Computed values

DFT (r2SCAN) run on Ag7Au5 in C2/m finished: states at Fermi level with spin-orbit coupling = 0.27 per eV per atom
DFT (r2SCAN) run on NbGe in P212121 finished: interband ε2 (0.5 eV) = 58, interband ε2 (0.75 eV) = 45, interband ε2 (1 eV) = 37, interband ε2 (1.25 eV) = 34, interband ε2 (1.5 eV) = 32, interband ε2 (2 eV) = 22
r²SCAN+rVV10 run on TlCuTcBr6 in P312, no. 149 finished: electron density of states mass = 4.6 m_e, effective density of conduction states at 300 K = 2.4e+20 per cm³, distance to the next conduction band of its spin = 0.04 eV, hole mass = 2.6 m_e, hole density of states mass = 3.1 m_e, effective density of valence states at 300 K = 1.4e+20 per cm³
r²SCAN+rVV10 run on La5Se5S2 in C2/m, no. 12 finished: shear modulus = 28.4 GPa, Young's modulus = 74.3 GPa, Poisson ratio = 0.31, density = 5.52 g/cm³, hydrostatic bulk modulus = 64.8 GPa, universal anisotropy index = 0.42